Computed values

crystal; symmetry; case; theory; atomic volume [A^3/atom]
TaSi₃C₄; P3m1; +1.6% axial strain in the [0001] direction; PET-MAD-S 1.6 (machine-learned potential); 11.4